Simulation summary

HSE06 run on NaCl·H2O in No. 51 finished: theoretical direct band gap = 6.52 eV
r2SCAN run on sodium cadmium oxide NaCd3O4 in No. 65 finished: highest magnetic moment on any atom = 0.31 Bohr magnetons, μ0M = 0.11 T, magnitude of the spin polarization at the Fermi level = 94 %, ferromagnetic stabilization energy relative to the lowest competing magnetic order = 6 meV per magnetic atom
r2SCAN run on strontium aluminum oxide Sr3Al2O6 in No. 4, (001) surface plane (remark: may be polar) finished: surface energy γ = 1.44 J/m²
r2SCAN+rVV10 run on lead oxide PbO in No. 63 finished: formation enthalpy = -1.22 eV per atom [experiment: PbO (red tetragonal, P4/nmm): formation enthalpy -219.1 kJ/mol]
Boltzmann equation in r2SCAN run on Rb2SeO4 in No. 62 finished: average frequency-normalised phonon linewidth at room temperature (Boltzmann transport, r2SCAN) = 26.70 %
r2SCAN+rVV10 run on barium yttrium gallium telluride Ba2YGaTe5 in No. 36, (113) surface plane finished: surface energy γ = 0.52 J/m²
HSE06 run on Cu2InBSe4 in I-42m finished: theoretical Eg = 0.81 eV
BSE on r2SCAN run on HoAsO4 in No. 88 finished: O K-edge XLD = 1.18 Mb, Bethe-Salpeter exciton binding energy Eb of the first O 1s absorption peak = 2.2 eV